slab of Si(100)-(2×1) with one NH2 and one H bonded to every dimer, NH2 lining one side of the row and H the other, etch step (*Si)2(*SiH)Si(NH2) + HBr(g) → (*Si)(*SiH)SiBr(NH2) + *SiH (HBr breaking the Si-Si back bond), periodic slab with a lateral area of 1.18 nm² / r2SCAN+rVV10 (remark: not checked against measurements) / product energy relative to the separated reactants at the best site found: -0.42 eV
SiGe (F-43m) at 6.25% V occupancy of the Ge site (1.5×10²¹ V atoms per cm³), ordered alloy supercell, periodic charge-neutral doping, pristine r2SCAN lattice constants, SOC not included / r2SCAN meta-GGA (remark: not checked against measurements) / L-valley offset from the conduction band edge in the undoped material: 0.421 eV